Relaxed structures from a DFT study of CCHCHC adsorbed on Al/Ru-terminated RuAl(110)

They can include metastable forms and reference structures, such as a clean host or a free molecule. Learned potentials proposed many of the starting structures, and made any amorphous part.

A slab (Al32C4H2Ru32), relaxed in rev-vdW-DF2 with the first 32 atoms held:
70
Lattice="10.3674 0 0 -3.4558 9.7744 0 0 0 22.5" pbc="T T F"
Ru 0.864 1.222 6
Al 3.456 1.222 6
Ru 6.048 1.222 6
Al 8.639 1.222 6
Al 0 3.665 6
Ru 2.592 3.665 6
Al 5.184 3.665 6
Ru 7.776 3.665 6
Ru -0.864 6.109 6
Al 1.728 6.109 6
Ru 4.32 6.109 6
Al 6.912 6.109 6
Al -1.728 8.553 6
Ru 0.864 8.553 6
Al 3.456 8.553 6
Ru 6.048 8.553 6
Al 0 0 8.116
Ru 2.592 0 8.116
Al 5.184 0 8.116
Ru 7.776 0 8.116
Ru -0.864 2.444 8.116
Al 1.728 2.444 8.116
Ru 4.32 2.444 8.116
Al 6.912 2.444 8.116
Al -1.728 4.887 8.116
Ru 0.864 4.887 8.116
Al 3.456 4.887 8.116
Ru 6.048 4.887 8.116
Ru -2.592 7.331 8.116
Al 0 7.331 8.116
Ru 2.592 7.331 8.116
Al 5.184 7.331 8.116
Ru 0.865 1.224 10.198
Al 3.454 1.224 10.23
Ru 6.058 1.209 10.226
Al 8.643 1.245 10.197
Al 5.18 3.643 10.197
Al 0.002 3.664 10.23
Ru 2.591 3.664 10.198
Ru 7.765 3.679 10.226
Ru -0.88 6.115 10.226
Al 1.708 6.098 10.197
Ru 4.3 6.081 10.199
Al 6.921 6.102 10.233
Ru 0.879 8.547 10.226
Al -1.708 8.564 10.197
Al 3.446 8.56 10.233
Ru 6.067 8.581 10.199
Al 5.184 7.331 12.081
Al 0.008 0.011 12.332
Al 5.116 0.049 12.33
Ru 9.484 2.4 12.308
Ru 4.339 2.489 12.309
Al -1.66 4.84 12.33
Ru 0.9 4.92 12.309
Al 3.448 4.877 12.333
Ru -0.9 9.742 12.309
Al 1.728 2.444 12.354
Al 6.911 2.445 12.373
Ru 6.06 4.92 12.437
Al 0 7.331 12.373
Ru 7.751 7.31 12.435
Ru 2.618 7.353 12.437
Ru 4.307 9.745 12.435
C 6.412 6.465 13.616
C 3.957 8.201 13.616
C 5.759 6.939 14.807
C 4.622 7.743 14.807
H 6.191 6.647 15.771
H 4.203 8.053 15.771

A slab (Al32C4H2Ru32), relaxed in rev-vdW-DF2 with the first 32 atoms held:
70
Lattice="10.3674 0 0 -3.4558 9.7744 0 0 0 22.5" pbc="T T F"
Ru 0.864 1.222 6
Al 3.456 1.222 6
Ru 6.048 1.222 6
Al 8.639 1.222 6
Al 0 3.665 6
Ru 2.592 3.665 6
Al 5.184 3.665 6
Ru 7.776 3.665 6
Ru -0.864 6.109 6
Al 1.728 6.109 6
Ru 4.32 6.109 6
Al 6.912 6.109 6
Al -1.728 8.553 6
Ru 0.864 8.553 6
Al 3.456 8.553 6
Ru 6.048 8.553 6
Al 0 0 8.116
Ru 2.592 0 8.116
Al 5.184 0 8.116
Ru 7.776 0 8.116
Ru -0.864 2.444 8.116
Al 1.728 2.444 8.116
Ru 4.32 2.444 8.116
Al 6.912 2.444 8.116
Al -1.728 4.887 8.116
Ru 0.864 4.887 8.116
Al 3.456 4.887 8.116
Ru 6.048 4.887 8.116
Ru -2.592 7.331 8.116
Al 0 7.331 8.116
Ru 2.592 7.331 8.116
Al 5.184 7.331 8.116
Al 3.482 8.575 10.14
Ru 0.868 1.216 10.209
Ru 6.046 1.224 10.194
Al 8.64 1.199 10.227
Al 3.453 1.251 10.223
Al -0.023 3.647 10.223
Ru 7.752 3.635 10.168
Ru 2.55 3.705 10.247
Al 5.161 3.662 10.199
Ru -0.84 6.096 10.239
Al 1.728 6.132 10.223
Ru 4.319 6.124 10.24
Al 6.932 6.107 10.241
Al -1.73 8.531 10.229
Ru 6.064 8.537 10.228
Ru 0.889 8.576 10.197
Ru 2.525 0.061 12.296
Al 5.121 0.08 12.339
Al 6.943 2.353 12.327
Ru 9.524 2.355 12.31
Ru 4.336 2.486 12.321
Al 8.516 4.684 12.258
Ru 6.006 4.809 12.301
Al 3.447 4.894 12.331
Al 0.126 7.54 12.277
Ru 4.259 9.652 12.306
Al 1.735 2.492 12.356
Al 5.334 7.263 12.354
Ru 2.691 7.411 12.417
Al 6.873 9.689 12.361
Ru 0.734 4.96 12.486
Ru -2.407 7.205 12.462
C -0.948 6.21 13.439
C 1.898 6.227 13.641
C -0.275 5.479 14.465
C 1.153 5.534 14.625
H -0.831 4.808 15.132
H 1.63 4.974 15.436

A slab (Al32C4H2Ru32), relaxed in rev-vdW-DF2 with the first 32 atoms held:
70
Lattice="10.3674 0 0 -3.4558 9.7744 0 0 0 22.5" pbc="T T F"
Ru 0.864 1.222 6
Al 3.456 1.222 6
Ru 6.048 1.222 6
Al 8.639 1.222 6
Al 0 3.665 6
Ru 2.592 3.665 6
Al 5.184 3.665 6
Ru 7.776 3.665 6
Ru -0.864 6.109 6
Al 1.728 6.109 6
Ru 4.32 6.109 6
Al 6.912 6.109 6
Al -1.728 8.553 6
Ru 0.864 8.553 6
Al 3.456 8.553 6
Ru 6.048 8.553 6
Al 0 0 8.116
Ru 2.592 0 8.116
Al 5.184 0 8.116
Ru 7.776 0 8.116
Ru -0.864 2.444 8.116
Al 1.728 2.444 8.116
Ru 4.32 2.444 8.116
Al 6.912 2.444 8.116
Al -1.728 4.887 8.116
Ru 0.864 4.887 8.116
Al 3.456 4.887 8.116
Ru 6.048 4.887 8.116
Ru -2.592 7.331 8.116
Al 0 7.331 8.116
Ru 2.592 7.331 8.116
Al 5.184 7.331 8.116
Ru 0.861 1.224 10.204
Al 3.45 1.214 10.209
Ru 6.046 1.219 10.24
Al 8.643 1.232 10.211
Al -0.009 3.659 10.211
Ru 2.593 3.663 10.216
Al 5.196 3.655 10.212
Ru 7.776 3.665 10.213
Ru -0.862 6.111 10.24
Al 1.697 6.055 10.169
Ru 4.327 6.104 10.217
Al 6.925 6.101 10.211
Ru 0.886 8.537 10.241
Al -1.723 8.561 10.209
Al 3.496 8.6 10.169
Ru 6.051 8.552 10.216
Ru 2.652 7.288 12.21
Ru 2.5 0.065 12.303
Ru 9.495 2.45 12.315
Ru 4.293 2.463 12.302
Al 3.504 4.846 12.317
Ru 6.065 4.875 12.303
Al 5.238 7.299 12.317
Ru 7.748 7.349 12.302
Al 10.293 0.012 12.354
Al 5.053 0.056 12.358
Al 6.915 2.433 12.37
Al 1.691 2.51 12.354
Al -1.717 4.887 12.37
Al -0.097 7.435 12.358
Ru 0.903 5.004 12.456
Ru 4.223 9.699 12.456
C 1.373 6.585 13.621
C 2.889 8.728 13.621
C 1.433 7.279 14.843
C 2.255 8.44 14.843
H 0.89 6.961 15.74
H 2.373 9.058 15.74
